First-principles data

Na2CuAlAs2 (space group Ibam, No. 72)
functional: an optimally tuned hybrid (PBE-based, with a spin-orbit correction)
calculated excess of the least direct gap over the band gap, by the optimally tuned hybrid: 0.00 eV